Simulation summary

Calculations on interstitial Ru in diamond cubic Si in Fd-3m (charge +1, spin 1/2, about D2d symmetry, nucleus: Si with 4 Si at 2.33 to 2.40 Å and 1 Ru at 2.44 Å, 2.44 Å from the atom with the most spin, mean of 4 alike) with PBEsol on HSE06 geometries yield an integrated spin magnetization in the atom's Voronoi volume of 0.060 electrons.